Computed values

| Formula | Symmetry | Case | Method | Remark | Result |
|---|---|---|---|---|---|
| amorphous In-Zn-O with In:Zn = 1:1 | - | H atom (neighbours Zn at 1.58 Å (which has 3 O), Zn at 1.88 Å (2 O); nearest O at 2.79 and 2.97 Å) at an O vacancy holding one H (charge -1; as H on metal; the missing O was bonded to 1 In and 2 Zn; nearest metals Zn at 1.8 Å, In at 2.4 Å, Zn at 2.4 Å, In at 3.4 Å and Zn at 3.7 Å) | LAK on r2SCAN geometries | such values missed their lab check, which had only other elements; a learned potential made the glass; it may ionize in a larger cell; metals trap two of the electrons, and in HSE06 such forms are almost never as stable as charge +1 | electric quadrupole coupling constant C_Q of the ²H nucleus 0.059 MHz; ηQ 0.52 |
| O substituting for N near the interface of Al2O3 on GaN(0001) | - | GaN side of interface 2, the N-face (000-1) of GaN facing Al2O3, 3.5 Å in, 4 Ga neighbours | TASK | one site in one model; shallow levels aren't counted | defect charge q stable over the whole GaN bandgap 1 e |
| copper | Fm-3m | ordered alloy with lead at a site fraction x = 1/16 on the copper sublattice, neutral Cu15Pb cell of space group Im-3m, uniaxial tension along [110], other stress components relaxed | DFT-r2SCAN | - | tensile stress (true) at 10% extension 2.64 GPa |
| the reaction C2H2* → CHC* + H* on Rh(100) | - | - | rev-vdW-DF2 | not checked against measurements | reaction energy E_rxn, non-interacting separate adsorbates 0.09 eV |
| an O vacancy with added 2 H near the interface of amorphous Al2O3 on β-Ga2O3(-201) | - | 0.7 Å into the amorphous Al2O3 from interface 2 | DFT-HSE06 | one site in one model; not checked against measurements | binding energy (positive if bound) relative to 2 free H atoms (Fermi level at the CBM of β-Ga2O3) 3.88 eV |
| InAlP2 (P-4m2) with C on 12.5% of the Al sites (1.4×10²¹ cm⁻³) | - | ordered alloy, periodic array of neutral dopants, at the undoped r2SCAN lattice, site symmetry m, no spin-orbit coupling | HSE06 on r2SCAN geometries | not checked against measurements; another form is close in energy, and other methods may prefer it; the valence band edge is ill-defined | calculated average majority-spin C p-level energy in the gap above the valence-band edge 0.46 eV; calculated lower edge of the majority-spin C p in-gap level relative to the valence band maximum 0.43 eV; calculated top of the majority-spin C p level in the gap above the valence band edge 0.48 eV; majority-spin C p gap-state occupancy 100 %; localisation on C of the majority-spin C p defect level in the gap 27 % |
| a shorted capacitor of wurtzite Al0.67Sc0.33N (0001) between Ti-ended TiN(111) electrodes | - | 8 cation planes thick, ordered alloy with zigzag chains of the rarer cation, rock-salt TiN strained to fit the film, abrupt single-domain model, with Hf in place of all the outermost cations at its top interface | r2SCAN+rVV10 | not checked against measurements; the electrode is strained by up to 5.6%; such voltages were far off in lab checks, mostly with the wrong sign | V_built-in (top-electrode minus bottom-electrode electron barrier, zero electric displacement) -0.30 V |
| C vacancy with added 4 H near the interface of nitrided SiO2 on the polar faces of 4H-SiC | - | 3.8 Å into the 4H-SiC from interface 1 (4H-SiC Si face (0001), SiO2 nitrided) | DFT-HSE06 | one site in one model | net magnetic moment (spin only) in charge state +1 1 μB; largest Hirshfeld-projected spin on any one atom, an Si atom, charge state +1 0.14 μB |
| (111)-oriented polar orthorhombic HfO2 (space group Pca2_1) between short-circuited (0001)-oriented cobalt electrodes | - | 6 cation layers thick, hcp Co strained to match the film, abrupt interfaces, single domain, polarization relative to cubic fluorite | PBEsol on r2SCAN+rVV10 geometries | not checked against measurements; an electrode reconstructed | internal electric field along the film normal (positive along the polarization) 0.6 MV/cm |
| gaseous Si(OMe)3(acac) | - | name: (acetylacetonato)trimethoxysilane | ωB97X-D3(BJ) | - | zero-point energy EZP 6.674 eV |
| the reaction HI* → H* + I* on Mo(110) precovered with 2.3 acac per nm² | - | 1.75 nm² cell, acac: acetylacetonate | optB88-vdW//rev-vdW-DF2 | the same calculation in rev-vdW-DF2 missed its lab check on clean surfaces' barriers; the layer has a lower arrangement that the search missed; the saddle is mainly another motion than the bond's breaking | forward barrier Ea,fwd, referenced to the adsorbed reactant 0.58 eV |
| S/Au(100) with 17.8 S atoms nm⁻² adsorbed on the originally clean surface | - | removal of one surface atom as Au(g), cell area 1.34 nm² | r2SCAN+rVV10 | not checked against measurements; a rebuilt layer, which a real surface needn't reach; an upper bound | lowest removal energy found among the sites, with any ligands supplied by the surface 4.04 eV |